Computed values

| crystal | case | method | remark | result |
|---|---|---|---|---|
| near-interfacial V_O in an amorphous HfO2/InGa3Zn2O8 bilayer, both layers amorphous | interface 2, depth 2.0 Å into a-HfO2, 3 hafnium neighbors | HSE06 | one site in one model; a charge may be bound only by the small cell | net spin moment (charge state 0) 0.00 μB; shortest distance across the vacancy, Hf-Hf (charge state 0) 3.25 Å |
| Si vacancy near the interface of SiO2 on 4H-SiC(11-20) | site coordinated to 4 C in the 4H-SiC layer, at a distance of 3.8 Å from interface 2 | HSE06 | one site in one model | net spin moment (charge state -3) 1 μB; shortest distance across the vacancy, C-C (charge state -3) 3.32 Å; largest Hirshfeld spin of one atom, on C (charge state -3) 0.56 μB |
| interstitial O near the interface of HfO2/SiO2 on Si(110) | 0.7 Å into the amorphous SiO2 from interface 3, the second interface of SiO2 with HfO2, bonded to 1 Hf + 1 O at charge 0, bonded to 3 Hf at charge -2 | HSE06 | one site in one model; the defect moves or rebonds away from this site; its depth differs with its charge | net spin moment (charge state -2) 0.00 μB; length of the O atom's shortest bond, to Hf (charge state -2) 2.021 Å; intrinsic atomic orbital (IAO) charge of the O atom (charge state -2) -0.81 e |
| V_O with 2 N substituting for 2 adjacent O, near the amorphous HfO2/amorphous In2O3 interface | distance from interface 1 into the amorphous In2O3: 2.4 Å | HSE06 | one site in one model | net spin moment (charge state +2) 0.00 μB |
| O-vacancy defect with NH added, near the a-Al2O3/a-InGaZnO4 heterointerface | distance from interface 1 into the amorphous Al2O3: 5.1 Å | HSE06 | one site in one model | net spin moment (charge state +2) 0.00 μB |
| O on N's site beside a vacancy of N in free-standing monolayer h-BN | - | HSE06 | such sites, shapes and spins missed their lab check | net spin moment (charge +2) 0.0 μB; distance from the O atom to its nearest neighbour, B (charge +2) 1.47 Å; Bader charge of the O atom (charge +2) -1.65 e; net spin moment (charge +1) 1 μB; distance from the O atom to its nearest neighbour, B (charge +1) 1.44 Å; Bader charge of the O atom (charge +1) -1.65 e |
| Si vacancy near the interface of SiO2 on Si(001) under 1.5% biaxial compression | depth 2.1 Å in Si (interface 1), site coordinated by 4 Si | HSE06 | one site in one model | net spin moment (charge state +2) 0.00 μB; shortest distance across the vacancy, Si-Si (charge state +2) 2.42 Å |
| free-standing Janus MoSSe ML (2H) containing N at one Se site | - | HSE06 | such sites, shapes and spins missed their lab check | net spin moment (charge +1) 0.0 μB; distance from the N atom to its nearest neighbour, Mo (charge +1) 1.96 Å; Bader charge of the N atom (charge +1) -1.14 e; net spin moment (charge 0) 1 μB; distance from the N atom to its nearest neighbour, Mo (charge 0) 1.98 Å; Bader charge of the N atom (charge 0) -1.14 e |
| extra H atom at an interstitial site near the amorphous Al2O3/amorphous In3GaZn2O8 interface | amorphous In3GaZn2O8 layer, 5.3 Å away from interface 1, bonded to 1 oxygen when the charge is +1, and to 1 indium and 1 zinc when it is -1 | HSE06 | one site in one model | net spin moment (charge state +1) 0.00 μB; length of the H atom's shortest bond, to O (charge state +1) 0.967 Å; intrinsic atomic orbital (IAO) charge of the H atom (charge state +1) 0.37 e |
| interstitial O near the interface of amorphous HfO2 on amorphous InGaZnO4 | 1.4 Å into the amorphous InGaZnO4 from interface 1, bonded to 1 O at charge +2, bonded to 1 Ga + 3 Zn at charge -2 | HSE06 | one site in one model; the defect moves or rebonds away from this site | net spin moment (charge state -2) 0.00 μB; length of the O atom's shortest bond, to Ga (charge state -2) 1.815 Å; intrinsic atomic orbital (IAO) charge of the O atom (charge state -2) -1.13 e |
| Re_Mo–H_ad complex in free-standing monolayer 2H-MoS2 | - | HSE06 | such sites, shapes and spins missed their lab check | net spin moment (charge +1) 1 μB; distance from the Re atom to its nearest neighbour, S (charge +1) 2.34 Å; Bader charge of the Re atom (charge +1) 0.98 e; distance from the H atom to its nearest neighbour, S (charge +1) 1.37 Å; height of the H atom above the sheet's outer atomic plane (charge +1) 1.14 Å; Bader charge of the H atom (charge +1) 0.05 e |
| vanadium on W's site beside a vacancy of Se in free-standing monolayer 2H-WSe2 | - | HSE06 | such sites, shapes and spins missed their lab check | net spin moment (charge -1) 0.0 μB; distance from the V atom to its nearest neighbour, Se (charge -1) 2.43 Å; Bader charge of the V atom (charge -1) 1.23 e; net spin moment (charge -2) 1 μB; distance from the V atom to its nearest neighbour, Se (charge -2) 2.46 Å; Bader charge of the V atom (charge -2) 1.25 e |
| H_i near the interface of Si0.75Ge0.25 pseudomorphically grown on Si(001) | 4.1 Å from interface 1 into the Si, q = +1: bonded to 2 Si, q = -1: bonded to 1 Si | HSE06 | one site in one model | net spin moment (charge state -1) 0.00 μB; length of the H atom's shortest bond, to Si (charge state -1) 1.714 Å; intrinsic atomic orbital (IAO) charge of the H atom (charge state -1) -0.24 e |
| Zn on In's site in free-standing monolayer InSe | - | HSE06 | such sites, shapes and spins missed their lab check | net spin moment (charge -1) 0.0 μB; distance from the Zn atom to its nearest neighbour, Se (charge -1) 2.52 Å; Bader charge of the Zn atom (charge -1) 0.62 e |
| an extra Al atom in amorphous SiOₓ with x = 1.75 | charge 0, mean over cells | r2SCAN | the glass is a bond-switching model | net spin moment (at the transition state of migration) 1 μB; distance from Al to its nearest atom (at the transition state of migration) 1.88 Å; strain energy of the glass (at the transition state of migration) 3.90 eV |
| indium substituting for aluminum near the interface of amorphous Al2O3 on amorphous InGaZn4O7 | interface 1, depth 5.3 Å into a-Al2O3, 4 oxygen neighbors | HSE06 | one site in one model | net spin moment (charge state 0) 0.00 μB; length of the In atom's shortest bond, to O (charge state 0) 2.013 Å; intrinsic atomic orbital (IAO) charge of the In atom (charge state 0) 1.32 e |